DFT results

1. carbon substituting for oxygen together with added hydrogen near the amorphous SiO2/amorphous InGaZnO4 interface, d_int = 1.7 Å (in a-InGaZnO4, from interface #1): hybrid DFT (HSE06) (remark: one site in one model; includes a wider rearrangement of the stack; an unsure charge correction; not checked against measurements) binding energy of H relative to a free H atom (positive if bound), charge state +5 before and after binding 4.25 eV